| crystal | case | functional | Hirshfeld spin density on each carbonyl ligand |
|---|---|---|---|
| gaseous MnI(CO)4⁻ | doublet, anion of: tetracarbonyliodomanganese | ωB97X-D3(BJ) | 0.05 |